DFT results

* theta-aluminium oxide, (001) slab, 10.9 Å thin film: LDA VBM depth below vacuum 6.90 eV
* gallium monosulfide in Pnnm, (100) slab, 10.4 Å thin film: PBEsol VBM depth below vacuum 5.69 eV; vs experiment: GaS (P63/mmc): ionisation energy = 6.5 eV
* MnPdO4 in C2/m, sheet, 2-layer slab: HISS (remark: not the ground state) VBM depth below vacuum 9.93 eV
* Rb5H3Cl2 in C2/m, (100) slab, 12.5 Å thin film: GAM VBM depth below vacuum 3.47 eV
* MgY2GeO6 in R-3, (11-20) slab, 10.8 Å thin film: r2SCAN VBM depth below vacuum 6.55 eV
* phosphorus(V) bromide in Pbcm, (010) slab, 8.8 Å thin film: PBEsol VBM depth below vacuum 6.25 eV
* WMoS3Se in Pmc21, sheet, 2-layer slab: HISS+SOC (remark: doubtful) VBM depth below vacuum 6.28 eV
* In5P4As in I-4, (100) slab, 18.7 Å thin film: AM05 VBM depth below vacuum 4.33 eV
* Sb6Se4Te5 in C2/m, sheet, 1-layer slab: HSE06+D3(BJ) VBM depth below vacuum 5.20 eV
* Sr3CaS4 in P4/mmm, (110) slab, 8.8 Å thin film: HISS VBM depth below vacuum 5.52 eV
* vanadium(III) oxyfluoride in P41212, (001) slab, 9.1 Å thin film: r2SCAN+D3(BJ)-ATM VBM depth below vacuum 3.93 eV
* Ga5P3As2 in Cm, (010) slab, 5.9 Å thin film: HSE06 VBM depth below vacuum 5.68 eV
* MgZn2O3 in P-3m1, (10-10) surface, 10.4 Å film: r2SCAN VBM depth below vacuum 5.30 eV
* Sn2SSe3 in R-3m, sheet, 1 layer: HSEsol (remark: doubtful: this k-mesh is coarse for a metal) VBM depth below vacuum 6.71 eV
* Ag3Te in Pm-3m, (311) slab, 7.7 Å thin film: r2SCAN VBM depth below vacuum 5.31 eV
* potassium trichloride in P-1, (001) slab, 22.8 Å thin film: PBEsol VBM depth below vacuum 7.09 eV
* KNaLaNbO5 in P4/nmm, (100) slab, 8.6 Å thin film: HSE12s VBM depth below vacuum 5.33 eV
* In2ZrTe3 in C2/m, (010) slab, 6.4 Å thin film: HSE06 VBM depth below vacuum 4.64 eV
* TiSn3S2Se6, Te-on-S substitution (next to 2 Sn and 1 Ti) in a sheet, x_Te = 12.5%: AM05 VBM depth below vacuum 5.91 eV
* Pt3TeS2Se3, sheet: r2SCAN (remark: doubtful) VBM depth below vacuum 5.65 eV
* Ruddlesden-Popper distrontium titanate in I4/mmm, (001) slab, 6.3 Å thin film: HSEsol VBM depth below vacuum 5.03 eV
* trigonal bismuth fluoride, (0001) slab, 10.7 Å thin film: r2SCAN VBM depth below vacuum 8.51 eV
* ditin trioxide in C2/m, sheet, 1-layer slab: r2SCAN+D3(BJ)-ATM VBM depth below vacuum 5.62 eV
* Sr5S4Se in C2/m, (100) slab, 12.3 Å thin film: PBEsol VBM depth below vacuum 3.45 eV